Calculated properties

Co at the (10-13)[1-210] symmetric tilt grain boundary in hcp Ru, substituted for Ru, areal solute concentration 2.25 atoms/nm²; r²SCAN + Landauer transport (remark: this method missed its lab check on pure metals' clean boundaries; the functionals differ widely on the added resistance; what a magnetic solute adds depends strongly on the functional; the functionals differ on the solute's moment; may not be converged); spin-up specific resistance: 0.779 fΩ m²; AR_↓: 0.654 fΩ m²
Co at the Σ3 (111)[1-10] symmetric tilt grain boundary (coherent twin) in fcc Cu, substituting for Cu, 1.51 solute atoms per nm²; r²SCAN + Landauer transport (remark: this method missed its lab check on pure metals' clean boundaries; the solute hardly binds there; the solute's site lies off the boundary plane; the functionals differ widely on the added resistance; what a magnetic solute adds depends strongly on the functional; may not be converged); spin-up specific resistance: 0.0605 fΩ m²; AR_↓: 0.160 fΩ m²
hcp Ru(0001) / about 10 Å of melt-quenched Ti2ON / hcp Ru(0001) junction, lowest-E of 3 small models, layers in order from the bottom up, parallel close-packed rows; PBEsol + Landauer transport (remark: the same calculation in r2SCAN missed its lab check on sharp joins of pure metals; a learned potential made the glass; the film is partly ordered; its magnetic state is unsure); spin-up specific resistance: 11.2 fΩ m²; AR_↓: 11.2 fΩ m²
C11b MoSi2(110)/O/C11b MoSi2(110) junction with 15.5 O atoms/nm², from bottom to top, no twist between close-packed directions; r²SCAN + Landauer transport (remark: this method missed its lab check on sharp joins of pure metals; an idealized interface; sensitive to the cell, as the crystal has few channels; a lower structure may exist); spin-up specific resistance: 133 fΩ m²; AR_↓: 207 fΩ m²
(30-34)[1-210] STGB in hcp Ti; PBEsol + Landauer transport (remark: the same calculation in r2SCAN missed its lab check; its magnetic state is unsure); spin-up specific resistance: 4.95 fΩ m²; AR_↓: 4.95 fΩ m²
Σ25 (430)[001] symmetric tilt grain boundary in CsCl-type RuAl; LDA + Landauer transport (remark: the same calculation in r2SCAN missed its lab check on pure metals' clean boundaries; may depend on the cell's size; its magnetic state is unsure); spin-up specific resistance: 1.61 fΩ m²; AR_↓: 1.61 fΩ m²
Mn substituting for Ni at the (110) twin boundary in MnP-type NiSi, 1.47 solute atoms per nm²; PBEsol + Landauer transport (remark: the same calculation in r2SCAN missed its lab check on pure metals' clean boundaries; the functionals differ widely on the added resistance; what a magnetic solute adds depends strongly on the functional; the functionals differ on the solute's moment; may not be converged); spin-up specific resistance: 2.83 fΩ m²; AR_↓: 3.00 fΩ m²
the Os2Al3-type Ru2Al3(110) / 8 F atoms per nm² / Os2Al3-type Ru2Al3(110) junction, listed from the bottom up, close-packed rows parallel; PBEsol + Landauer transport (remark: the same calculation in r2SCAN missed its lab check on sharp joins of pure metals; an idealized interface; a lower structure may exist); spin-up specific resistance: 9.30 fΩ m²; AR_↓: 8.40 fΩ m²
O-decorated C54 TiSi2(001)/C54 TiSi2(001) interface (28.8 O atoms nm⁻²), bottom layer first, close-packed atomic rows parallel, lattice parameters ordered a < b < c; r²SCAN + Landauer transport (remark: this method missed its lab check on sharp joins of pure metals; an idealized interface; tunneling, so only an order of magnitude; it has moments that may be an artifact; a lower structure may exist); spin-up specific resistance: 2700 fΩ m²; AR_↓: 2350 fΩ m²
C40 VSi2(0001) homojunction at an interfacial O coverage of 2.8 atoms nm⁻², from bottom to top, no twist between close-packed directions; LDA + Landauer transport (remark: the same calculation in r2SCAN missed its lab check on sharp joins of pure metals; an idealized interface; its magnetic state is unsure); spin-up specific resistance: 3.53 fΩ m²; AR_↓: 3.53 fΩ m²
the bcc W(110) / 2 atomic planes of hcp Ti(0001) / bcc W(110) junction, listed from the bottom up, matched at 15:14:15 surface cells, strained by up to 1.3%, close-packed rows parallel; r²SCAN + Landauer transport (remark: this method missed its lab check on sharp joins of pure metals; an idealized interface; a layer is distorted or partly rebuilt); spin-up specific resistance: 4.38 fΩ m²; AR_↓: 4.38 fΩ m²
Ni at the Σ5 (210)[001] symmetric tilt grain boundary in fcc Rh, substituting for Rh, 1.24 solute atoms per nm²; LDA + Landauer transport (remark: the same calculation in r2SCAN missed its lab check on pure metals' clean boundaries; what a magnetic solute adds depends strongly on the functional; the functionals differ on the solute's moment; may not be converged; its magnetic state is unsure); spin-up specific resistance: 0.695 fΩ m²; AR_↓: 0.695 fΩ m²
hcp Ru(0001) / 14.7 O atoms per nm² / CsCl-type NiAl(110) junction, bottom layer first, 13 lower to 7 upper surface cells, strain at most 1.1%, close-packed rows parallel; PBEsol + Landauer transport (remark: the same calculation in r2SCAN missed its lab check on sharp joins of pure metals; an idealized interface; its magnetic state is unsure; a lower structure may exist); spin-up specific resistance: 5.41 fΩ m²; AR_↓: 5.41 fΩ m²
the B20 CoSi(001) / 2.6 O atoms per nm² / B20 CoSi(001) junction, listed from the bottom up, close-packed rows parallel; r²SCAN + Landauer transport (remark: this method missed its lab check on sharp joins of pure metals; an idealized interface; may not be converged; sensitive to the cell, as the crystal has few channels); spin-up specific resistance: 45.8 fΩ m²; AR_↓: 94.9 fΩ m²
heterophase boundary joining fcc Ir(111) to B20-structured CoSi(001), bottom-up sequence, lattice matching 15:5 (surface cells), largest strain 1%, in-plane rotation of close-packed rows 3° per successive crystal; LDA + Landauer transport (remark: the same calculation in r2SCAN missed its lab check on sharp joins of pure metals; an idealized interface; sensitive to the cell, as the crystal has few channels; its magnetic state is unsure); spin-up specific resistance: 32.2 fΩ m²; AR_↓: 32.3 fΩ m²
CsCl-type RuAl(110) / one sheet of h-BN / CsCl-type RuAl(110) junction, stacking order bottom→top, 5:12:5 surface-cell matching, strains up to 1.4%, each layer's close-packed direction rotated by 5°, then 5°, relative to the one beneath, sheet aligned by its zigzag rows; r²SCAN + Landauer transport (remark: this method missed its lab check on sharp joins of pure metals; an idealized interface; a layer is distorted or partly rebuilt); spin-up specific resistance: 14.3 fΩ m²; AR_↓: 12.1 fΩ m²
Mn substituting for Sc at the Σ5 (210)[001] symmetric tilt grain boundary in L12 Al3Sc, 0.89 solute atoms per nm²; LDA + Landauer transport (remark: the same calculation in r2SCAN missed its lab check on pure metals' clean boundaries; what a magnetic solute adds depends strongly on the functional; may not be converged); spin-up specific resistance: 3.57 fΩ m²; AR_↓: 3.10 fΩ m²
V (bcc)/Rh (fcc) heterojunction with (110)/(111) interface planes, lowest layer listed first, strain within 2.5%, close-packed rows parallel; r²SCAN + Landauer transport (remark: this method missed its lab check; an idealized interface; may not be converged; its magnetic state is unsure); spin-up specific resistance: 2.70 fΩ m²; AR_↓: 2.78 fΩ m²
Mn at the (210)[001] Σ5 STGB of bcc Mo, substituted for Mo, areal solute concentration 1.13 atoms/nm²; r²SCAN + Landauer transport (remark: this method missed its lab check on pure metals' clean boundaries; what a magnetic solute adds depends strongly on the functional; the functionals differ on the solute's moment; may not be converged); spin-up specific resistance: 1.85 fΩ m²; AR_↓: 1.82 fΩ m²
MnP-type NiSi(010) / 4 atomic planes of hcp Ti(0001) / MnP-type NiSi(010) junction, bottom-up layer order, 1:4:1 surface meshes in the common cell, largest strain 3.4%, in-plane misorientation of close-packed rows 13° between layers 1 and 2 and 13° between layers 2 and 3; LDA + Landauer transport (remark: the same calculation in r2SCAN missed its lab check on sharp joins of pure metals; an idealized interface; a layer is distorted or partly rebuilt; its magnetic state is unsure); spin-up specific resistance: 6.38 fΩ m²; AR_↓: 6.38 fΩ m²
Mn at the Σ11 (113)[1-10] STGB in fcc Ir, substituted for Ir, areal solute concentration 1.17 atoms/nm²; r²SCAN + Landauer transport (remark: this method missed its lab check on pure metals' clean boundaries; what a magnetic solute adds depends strongly on the functional; may not be converged); spin-up specific resistance: 0.657 fΩ m²; AR_↓: 0.695 fΩ m²
Mn substituting for Al at the (211) twin boundary in θ-CuAl2, segregant areal density 2.71 nm^-2; r²SCAN + Landauer transport (remark: this method missed its lab check on pure metals' clean boundaries; may include another fault beside the boundary; what a magnetic solute adds depends strongly on the functional; may not be converged); spin-up specific resistance: 2.42 fΩ m²; AR_↓: 2.08 fΩ m²
the fcc Cu(111) / about 10 Å of melt-quenched Ti2ON / fcc Cu(111) junction, the lowest in energy of 3 small samples, listed from the bottom up, close-packed rows parallel, the two leads aligned; LDA + Landauer transport (remark: the same calculation in r2SCAN missed its lab check on sharp joins of pure metals; a learned potential made the glass; its magnetic state is unsure); spin-up specific resistance: 6.77 fΩ m²; AR_↓: 6.77 fΩ m²